{"formula": "ScSb3Te6", "sg": "R-3m", "case": "(0001) surface", "xc": "r²SCAN+rVV10", "γ_surf [J/m²]": 0.15}